| Compound | Space group | Case | Method | Result |
|---|---|---|---|---|
| tetragonal Y4Ru3Zn | P4/mmm | - | r2SCAN | TCR at room temperature 0.35 % per K; ρ(77 K) 2.3 uOhm cm; electrical resistivity ρ at room temperature of a 8 nm wire oriented along the most favourable of the three axes 20 uOhm cm; current-weighted average electron MFP ⟨ℓ⟩ at room temperature 13 nm; Drude momentum relaxation time at room temperature 19 fs; κel at room temperature from the Wiedemann–Franz relation 57 W/mK |
| monoclinic MgSb2S4 | C2/m | - | r2SCAN+rVV10 | energy above the ground-state hull 9 meV/atom; cohesive energy of the solid 3.52 eV atom⁻¹; D_calc 3.64 g/cm3; SOC-corrected formation energy -0.698 eV atom⁻¹ |
| γ-cobalt(II) metavanadate | - | - | r2SCAN+U | root-mean-square displacement of Co along one axis at 0 K 0.041 Å; root-mean-square displacement of V along one axis at 0 K 0.038 Å; root-mean-square displacement of O along one axis at 0 K 0.058 Å |
| trigonal BiAlRhO6 | P-31c | 300 K | r2SCAN | phonon frequency below which 50% of the heat is carried 69 cm^-1; phonon frequency below which 90% of the heat is carried 162 cm^-1 |